DFT results

Crystal  System  Theory  Remark  Result
a-In-Ga-Zn-O (In:Ga:Zn = 3:1:2) containing an H_i defect  simulation cell of 168 atoms, sample ID 3  r²SCAN + transition-state theory  a learned potential made the glass; the activation energy is too high, to judge by measurements; corrected for the glass's own relaxation  log10 of the defect's diffusivity in cm²/s (charge +1, at 100 °C) -18.8; log10 of the defect's diffusivity in cm²/s (charge +1, at 200 °C) -15.4; log10 of the defect's diffusivity in cm²/s (charge +1, at 300 °C) -13.1; log10 of the defect's diffusivity in cm²/s (charge +1, at 400 °C) -11.6
an O vacancy in amorphous In-Ga-Zn oxide (In:Ga:Zn = 4:2:3)  168-atom sample no. 5  HISS + transition-state theory with r²SCAN prefactors  a learned potential made the glass; not checked against measurements  log10 of the defect's diffusivity in cm²/s (charge +2, at 100 °C) -23.9; log10 of the defect's diffusivity in cm²/s (charge +2, at 200 °C) -19.0; log10 of the defect's diffusivity in cm²/s (charge +2, at 300 °C) -15.8; log10 of the defect's diffusivity in cm²/s (charge +2, at 400 °C) -13.5
oxygen vacancy (V_O) in low-density amorphous InGaZnO$_4$ (ρ = 5.24 g/cm³)  simulation cell of 168 atoms, sample ID 1  r²SCAN + transition-state theory  a learned potential made the glass; not checked against measurements; corrected for the glass's own relaxation  log10 of the defect's diffusivity in cm²/s (at 100 °C, Fermi level at the conduction band minimum, with trapping at charge 0) -18.8; log10 of the defect's diffusivity in cm²/s (at 200 °C, Fermi level at the conduction band minimum, with trapping at charge 0) -15.2; log10 of the defect's diffusivity in cm²/s (at 300 °C, Fermi level at the conduction band minimum, with trapping at charge 0) -13.0; log10 of the defect's diffusivity in cm²/s (at 400 °C, Fermi level at the conduction band minimum, with trapping at charge 0) -11.5
interstitial H in amorphous In-Ga-Zn oxide (In:Ga:Zn = 1:2:1)  171-atom sample no. 7  HSE06 (relaxed in HSE06) + transition-state theory with r²SCAN prefactors  a learned potential made the glass; the activation energy is too high, to judge by measurements  log10 of the defect's diffusivity in cm²/s (charge +1, at 100 °C) -16.8; log10 of the defect's diffusivity in cm²/s (charge +1, at 200 °C) -13.6; log10 of the defect's diffusivity in cm²/s (charge +1, at 300 °C) -11.5; log10 of the defect's diffusivity in cm²/s (charge +1, at 400 °C) -10.1
H_i in amorphous Ga$_2$O$_3$  simulation cell of 180 atoms, sample ID 6  HSE06 + transition-state theory with r²SCAN prefactors  a learned potential made the glass; the activation energy is too high, to judge by measurements  log10 of the defect's diffusivity in cm²/s (at 100 °C, Fermi level at the conduction band minimum, with trapping at charge -1) -23.2; log10 of the defect's diffusivity in cm²/s (at 200 °C, Fermi level at the conduction band minimum, with trapping at charge -1) -18.7; log10 of the defect's diffusivity in cm²/s (at 300 °C, Fermi level at the conduction band minimum, with trapping at charge -1) -15.8; log10 of the defect's diffusivity in cm²/s (at 400 °C, Fermi level at the conduction band minimum, with trapping at charge -1) -13.7
hydrogen interstitial defect in a-Ga-Zn-O, Ga/Zn = 5/1  mean value over samples  HSE06 + transition-state theory with r²SCAN prefactors  a learned potential made the glass; the activation energy is too high, to judge by measurements  log10 of the defect's diffusivity in cm²/s (charge +1, at 100 °C) -19.3; log10 of the defect's diffusivity in cm²/s (charge +1, at 200 °C) -15.5; log10 of the defect's diffusivity in cm²/s (charge +1, at 300 °C) -13.0; log10 of the defect's diffusivity in cm²/s (charge +1, at 400 °C) -11.3
an O vacancy in amorphous In-Ga-Zn oxide (In:Ga:Zn = 3:1:1)  168-atom sample no. 8  HSE06 + transition-state theory with r²SCAN prefactors  a learned potential made the glass; not checked against measurements  log10 of the defect's diffusivity in cm²/s (charge +2, at 100 °C) -23.0; log10 of the defect's diffusivity in cm²/s (charge +2, at 200 °C) -18.5; log10 of the defect's diffusivity in cm²/s (charge +2, at 300 °C) -15.7; log10 of the defect's diffusivity in cm²/s (charge +2, at 400 °C) -13.7
an O vacancy in amorphous In-Ga-Zn oxide (In:Ga:Zn = 2:1:2)  161-atom sample no. 5  HSE06 + transition-state theory with r²SCAN prefactors  a learned potential made the glass; not checked against measurements; corrected for the glass's own relaxation  log10 of the defect's diffusivity in cm²/s (at 100 °C, Fermi level at the conduction band minimum, with trapping at charge 0) -21.8; log10 of the defect's diffusivity in cm²/s (at 200 °C, Fermi level at the conduction band minimum, with trapping at charge 0) -17.8; log10 of the defect's diffusivity in cm²/s (at 300 °C, Fermi level at the conduction band minimum, with trapping at charge 0) -15.3; log10 of the defect's diffusivity in cm²/s (at 400 °C, Fermi level at the conduction band minimum, with trapping at charge 0) -13.5
hydrogen interstitial defect in a-In-Ga-O, In/Ga = 1/2  simulation cell of 180 atoms, sample ID 3  DD-PBE0 + transition-state theory with r²SCAN prefactors  a learned potential made the glass; the activation energy is too high, to judge by measurements  log10 of the defect's diffusivity in cm²/s (charge +1, at 100 °C) -17.0; log10 of the defect's diffusivity in cm²/s (charge +1, at 200 °C) -13.6; log10 of the defect's diffusivity in cm²/s (charge +1, at 300 °C) -11.4; log10 of the defect's diffusivity in cm²/s (charge +1, at 400 °C) -9.9
oxygen vacancy in 1:1:2 amorphous In-Ga-Zn oxide (In:Ga:Zn cation ratio)  simulation cell of 162 atoms, sample ID 8  DD-PBE0 + transition-state theory with r²SCAN prefactors  a learned potential made the glass; not checked against measurements; corrected for the glass's own relaxation  log10 of the defect's diffusivity in cm²/s (at 100 °C, Fermi level at the conduction band minimum, with trapping at charge 0) -24.1; log10 of the defect's diffusivity in cm²/s (at 200 °C, Fermi level at the conduction band minimum, with trapping at charge 0) -19.0; log10 of the defect's diffusivity in cm²/s (at 300 °C, Fermi level at the conduction band minimum, with trapping at charge 0) -15.6; log10 of the defect's diffusivity in cm²/s (at 400 °C, Fermi level at the conduction band minimum, with trapping at charge 0) -13.2
O-vacancy defect in an a-In-Zn-O film composition of In:Zn = 1:3 (atomic)  simulation cell of 153 atoms, sample ID 7  HSE06 + transition-state theory with r²SCAN prefactors  a learned potential made the glass; not checked against measurements; corrected for the glass's own relaxation  log10 of the defect's diffusivity in cm²/s (at 400 °C, Fermi level at the conduction band minimum, with trapping at charge 0) -11.1
O-vacancy defect in an a-Ga-Zn-O film composition of Ga:Zn = 1:1 (atomic)  simulation cell of 162 atoms, sample ID 4  DD-PBE0 + transition-state theory with r²SCAN prefactors  a learned potential made the glass; not checked against measurements; corrected for the glass's own relaxation  log10 of the defect's diffusivity in cm²/s (charge +2, at 100 °C) -27.3; log10 of the defect's diffusivity in cm²/s (charge +2, at 200 °C) -21.7; log10 of the defect's diffusivity in cm²/s (charge +2, at 300 °C) -18.2; log10 of the defect's diffusivity in cm²/s (charge +2, at 400 °C) -15.8
a-In-Ga-Zn-O (In:Ga:Zn = 1:3:6) containing an H_i defect  simulation cell of 154 atoms, sample ID 2  HISS + transition-state theory with r²SCAN prefactors  a learned potential made the glass; the activation energy is too high, to judge by measurements  log10 of the defect's diffusivity in cm²/s (at 100 °C, Fermi level at the conduction band minimum, with trapping at charge -1) -18.3; log10 of the defect's diffusivity in cm²/s (at 200 °C, Fermi level at the conduction band minimum, with trapping at charge -1) -14.6; log10 of the defect's diffusivity in cm²/s (at 300 °C, Fermi level at the conduction band minimum, with trapping at charge -1) -12.2; log10 of the defect's diffusivity in cm²/s (at 400 °C, Fermi level at the conduction band minimum, with trapping at charge -1) -10.5
an O vacancy in amorphous In-Ga-Zn oxide (In:Ga:Zn = 5:1:6)  162-atom sample no. 1  DD-PBE0 + transition-state theory with r²SCAN prefactors  a learned potential made the glass; not checked against measurements; the highest saddle's energy is only estimated  log10 of the defect's diffusivity in cm²/s (charge +2, at 100 °C) -17.3; log10 of the defect's diffusivity in cm²/s (charge +2, at 200 °C) -13.9; log10 of the defect's diffusivity in cm²/s (charge +2, at 300 °C) -11.7; log10 of the defect's diffusivity in cm²/s (charge +2, at 400 °C) -10.3
H_i in amorphous In$_2$O$_3$  mean value over samples  DD-PBE0 + transition-state theory with r²SCAN prefactors  a learned potential made the glass; the activation energy is too high, to judge by measurements  log10 of the defect's diffusivity in cm²/s (at 100 °C, Fermi level at the conduction band minimum, with trapping at charge -1) -18.3; log10 of the defect's diffusivity in cm²/s (at 200 °C, Fermi level at the conduction band minimum, with trapping at charge -1) -14.8; log10 of the defect's diffusivity in cm²/s (at 300 °C, Fermi level at the conduction band minimum, with trapping at charge -1) -12.4; log10 of the defect's diffusivity in cm²/s (at 400 °C, Fermi level at the conduction band minimum, with trapping at charge -1) -10.8
oxygen vacancy in 2:1:3 amorphous In-Ga-Zn oxide (In:Ga:Zn cation ratio)  mean value over samples  r²SCAN + transition-state theory  a learned potential made the glass; not checked against measurements  log10 of the defect's diffusivity in cm²/s (at 100 °C, Fermi level at the conduction band minimum, with trapping at charge 0) -19.2; log10 of the defect's diffusivity in cm²/s (at 200 °C, Fermi level at the conduction band minimum, with trapping at charge 0) -15.4; log10 of the defect's diffusivity in cm²/s (at 300 °C, Fermi level at the conduction band minimum, with trapping at charge 0) -12.9; log10 of the defect's diffusivity in cm²/s (at 400 °C, Fermi level at the conduction band minimum, with trapping at charge 0) -11.2
O-vacancy defect in an a-In-Ga-O film composition of In:Ga = 3:1 (atomic)  mean value over samples  HSE06 + transition-state theory with r²SCAN prefactors  a learned potential made the glass; not checked against measurements  log10 of the defect's diffusivity in cm²/s (at 100 °C, Fermi level at the conduction band minimum, with trapping at charge 0) -20.5; log10 of the defect's diffusivity in cm²/s (at 200 °C, Fermi level at the conduction band minimum, with trapping at charge 0) -16.5; log10 of the defect's diffusivity in cm²/s (at 300 °C, Fermi level at the conduction band minimum, with trapping at charge 0) -13.8; log10 of the defect's diffusivity in cm²/s (at 400 °C, Fermi level at the conduction band minimum, with trapping at charge 0) -12.0
oxygen vacancy in 2:3:1 amorphous In-Ga-Zn oxide (In:Ga:Zn cation ratio)  simulation cell of 174 atoms, sample ID 3  HSE06 (relaxed in HSE06) + transition-state theory with r²SCAN prefactors  a learned potential made the glass; not checked against measurements  log10 of the defect's diffusivity in cm²/s (charge +2, at 100 °C) -20.5; log10 of the defect's diffusivity in cm²/s (charge +2, at 200 °C) -16.8; log10 of the defect's diffusivity in cm²/s (charge +2, at 300 °C) -14.4; log10 of the defect's diffusivity in cm²/s (charge +2, at 400 °C) -12.7
hydrogen interstitial defect in a-In-Zn-O, In/Zn = 5/1  simulation cell of 174 atoms, sample ID 2  HSE06 + transition-state theory with r²SCAN prefactors  a learned potential made the glass; the activation energy is too high, to judge by measurements  log10 of the defect's diffusivity in cm²/s (charge +1, at 100 °C) -15.5; log10 of the defect's diffusivity in cm²/s (charge +1, at 200 °C) -12.5; log10 of the defect's diffusivity in cm²/s (charge +1, at 300 °C) -10.6; log10 of the defect's diffusivity in cm²/s (charge +1, at 400 °C) -9.2
a-In-Sn-Zn-O (In:Sn:Zn = 3:1:2) containing an H_i defect  simulation cell of 145 atoms, sample ID 4  r²SCAN + transition-state theory  a learned potential made the glass; the activation energy is too high, to judge by measurements  log10 of the defect's diffusivity in cm²/s (charge +1, at 100 °C) -16.5; log10 of the defect's diffusivity in cm²/s (charge +1, at 200 °C) -13.5; log10 of the defect's diffusivity in cm²/s (charge +1, at 300 °C) -11.5; log10 of the defect's diffusivity in cm²/s (charge +1, at 400 °C) -10.1
an O vacancy in amorphous Ga-Zn oxide (Ga:Zn = 1:5)  150-atom sample no. 7  DD-PBE0 + transition-state theory with r²SCAN prefactors  a learned potential made the glass; not checked against measurements; corrected for the glass's own relaxation  log10 of the defect's diffusivity in cm²/s (at 100 °C, Fermi level at the conduction band minimum, with trapping at charge 0) -30.1; log10 of the defect's diffusivity in cm²/s (at 200 °C, Fermi level at the conduction band minimum, with trapping at charge 0) -24.1; log10 of the defect's diffusivity in cm²/s (at 300 °C, Fermi level at the conduction band minimum, with trapping at charge 0) -20.1; log10 of the defect's diffusivity in cm²/s (at 400 °C, Fermi level at the conduction band minimum, with trapping at charge 0) -17.3
an O vacancy in amorphous In-Ga-Zn oxide (In:Ga:Zn = 10:1:1)  177-atom sample no. 2  HSE06 (relaxed in HSE06) + transition-state theory with r²SCAN prefactors  a learned potential made the glass; not checked against measurements  log10 of the defect's diffusivity in cm²/s (charge +2, at 100 °C) -20.2; log10 of the defect's diffusivity in cm²/s (charge +2, at 200 °C) -16.3; log10 of the defect's diffusivity in cm²/s (charge +2, at 300 °C) -13.7; log10 of the defect's diffusivity in cm²/s (charge +2, at 400 °C) -11.9
oxygen vacancy in 1:3:2 amorphous In-Ga-Zn oxide (In:Ga:Zn cation ratio)  simulation cell of 168 atoms, sample ID 3  HSE06 + transition-state theory with r²SCAN prefactors  a learned potential made the glass; not checked against measurements  log10 of the defect's diffusivity in cm²/s (at 100 °C, Fermi level at the conduction band minimum, with trapping at charge 0) -26.2; log10 of the defect's diffusivity in cm²/s (at 200 °C, Fermi level at the conduction band minimum, with trapping at charge 0) -20.9; log10 of the defect's diffusivity in cm²/s (at 300 °C, Fermi level at the conduction band minimum, with trapping at charge 0) -17.4; log10 of the defect's diffusivity in cm²/s (at 400 °C, Fermi level at the conduction band minimum, with trapping at charge 0) -15.0
oxygen vacancy in 3:2:1 amorphous In-Ga-Zn oxide (In:Ga:Zn cation ratio)  mean value over samples  HSE06 + transition-state theory with r²SCAN prefactors  a learned potential made the glass; not checked against measurements  log10 of the defect's diffusivity in cm²/s (charge +2, at 100 °C) -19.4; log10 of the defect's diffusivity in cm²/s (charge +2, at 200 °C) -15.6; log10 of the defect's diffusivity in cm²/s (charge +2, at 300 °C) -13.0; log10 of the defect's diffusivity in cm²/s (charge +2, at 400 °C) -11.3
an O vacancy in amorphous Ga-Zn oxide (Ga:Zn = 2:1)  mean over samples  DD-PBE0 + transition-state theory with r²SCAN prefactors  a learned potential made the glass; not checked against measurements  log10 of the defect's diffusivity in cm²/s (at 100 °C, Fermi level at the conduction band minimum, with trapping at charge 0) -45.3; log10 of the defect's diffusivity in cm²/s (at 200 °C, Fermi level at the conduction band minimum, with trapping at charge 0) -35.9; log10 of the defect's diffusivity in cm²/s (at 300 °C, Fermi level at the conduction band minimum, with trapping at charge 0) -29.7; log10 of the defect's diffusivity in cm²/s (at 400 °C, Fermi level at the conduction band minimum, with trapping at charge 0) -25.4
oxygen vacancy in 2:1:1 amorphous In-Ga-Zn oxide (In:Ga:Zn cation ratio)  simulation cell of 171 atoms, sample ID 7  HSE06 + transition-state theory with r²SCAN prefactors  a learned potential made the glass; not checked against measurements; corrected for the glass's own relaxation  log10 of the defect's diffusivity in cm²/s (charge +2, at 100 °C) -18.5; log10 of the defect's diffusivity in cm²/s (charge +2, at 200 °C) -14.9; log10 of the defect's diffusivity in cm²/s (charge +2, at 300 °C) -12.5; log10 of the defect's diffusivity in cm²/s (charge +2, at 400 °C) -10.9
an O vacancy in amorphous In-Ga-Zn oxide (In:Ga:Zn = 1:4:1)  174-atom sample no. 7  r²SCAN + transition-state theory  a learned potential made the glass; not checked against measurements  log10 of the defect's diffusivity in cm²/s (charge +2, at 100 °C) -23.5; log10 of the defect's diffusivity in cm²/s (charge +2, at 200 °C) -19.1; log10 of the defect's diffusivity in cm²/s (charge +2, at 300 °C) -16.2; log10 of the defect's diffusivity in cm²/s (charge +2, at 400 °C) -14.2
interstitial H in amorphous In-Zn oxide (In:Zn = 1:2)  156-atom sample no. 5  HSE06 + transition-state theory with r²SCAN prefactors  a learned potential made the glass; the activation energy is too high, to judge by measurements  log10 of the defect's diffusivity in cm²/s (charge +1, at 100 °C) -18.3; log10 of the defect's diffusivity in cm²/s (charge +1, at 200 °C) -14.5; log10 of the defect's diffusivity in cm²/s (charge +1, at 300 °C) -12.1; log10 of the defect's diffusivity in cm²/s (charge +1, at 400 °C) -10.4
interstitial H in amorphous In-Ga oxide (In:Ga = 1:1)  180-atom sample no. 3  r²SCAN + transition-state theory  a learned potential made the glass; the activation energy is too high, to judge by measurements  log10 of the defect's diffusivity in cm²/s (charge +1, at 100 °C) -20.0; log10 of the defect's diffusivity in cm²/s (charge +1, at 200 °C) -16.0; log10 of the defect's diffusivity in cm²/s (charge +1, at 300 °C) -13.4; log10 of the defect's diffusivity in cm²/s (charge +1, at 400 °C) -11.5
O-vacancy defect in an a-Ga-Zn-O film composition of Ga:Zn = 1:2 (atomic)  simulation cell of 156 atoms, sample ID 1  HSE06 + transition-state theory with r²SCAN prefactors  a learned potential made the glass; not checked against measurements  log10 of the defect's diffusivity in cm²/s (at 100 °C, Fermi level at the conduction band minimum, with trapping at charge 0) -23.7; log10 of the defect's diffusivity in cm²/s (at 200 °C, Fermi level at the conduction band minimum, with trapping at charge 0) -18.8; log10 of the defect's diffusivity in cm²/s (at 300 °C, Fermi level at the conduction band minimum, with trapping at charge 0) -15.6; log10 of the defect's diffusivity in cm²/s (at 400 °C, Fermi level at the conduction band minimum, with trapping at charge 0) -13.4